## 8H-silicon carbide, under biaxial strain of +0.75% in the (0001) plane
GGA-PBE results
lattice constant a: 3.123 Å
lattice constant c: 20.25 Å
density: 3.114 g/cm³
mean distance to the nearest neighbour: 1.903 Å
shortest distance from C to its first shell of neighbours: 1.902 Å
longest distance from C to its first shell of neighbours: 1.911 Å
measured: unstrained SiC (8H1 (ccch stacking), P63mc): a = 3.079, c = 20.147 Å; unstrained SiC (α, P63mc): density = 3.2 g/cm³ (ceramic, sintered)

## tetragonal HfTiSrBaO₆ [I4̄], under biaxial strain of +2% in the (110) plane
SCAN results
theoretical band gap: 2.92 eV

## hexagonal GaInY₂O₆ [P6̄m2], -2% strain applied along the [11̄00] axis
PET-OMat-S+D3(BJ) (machine-learned potential) results
energy relative to the unstrained cell: 2.533 meV/atom
uniaxial stress, positive in tension: -3.029 GPa

## GeSe, sheet
LDA results
lattice constant a: 3.717 Å
lattice constant b: 10.09 Å
mean distance to the nearest neighbour: 2.535 Å
height between the outermost atoms: 2.884 Å
shortest distance from Se to its first shell of neighbours: 2.535 Å
longest distance from Se to its first shell of neighbours: 2.588 Å

## monoclinic GeSiN₂O [P2₁], under biaxial strain of +1.2% in the (001) plane
GGA-PBE results
remark: doubtful
hole mass (harmonic mean over directions): 7.479 m_e

## CaAgCoAs2 [I-4m2], -0.5% biaxial strain in the (001) plane
optB88-vdW results
net moment: 0.00 μB/atom

## B₂PN, two-dimensional crystal, both in-plane lattice constants changed by +1.5%
GGA-PBEsol results
ionization energy: 5.05 eV

## tetragonal Si₂CGe [I4̄2d], under biaxial strain of -1% in the (001) plane
PET-MAD-S 1.6+D3(BJ) (machine-learned potential) results
volume: 14.5 Å³/atom

## monoclinic Al₅Co [P2/m]
revTPSS results
density of states within about 0.2 eV of the Fermi level: 0.373 states/eV per atom

## HfSiC2 [P63mc]
GLLB-SC results
remark: doubtful
hole mass (harmonic mean over directions): 1.495 m_e

## monoclinic Ni₄Si₃Ge [Pm]
GGA-PBEsol results
shortest distance from Ge to its first shell of neighbours: 2.324 Å
longest distance from Ge to its first shell of neighbours: 2.720 Å

## hexagonal MoSSe [P6̄m2]
LDA results
hole mass (harmonic mean over directions): 0.802 m_e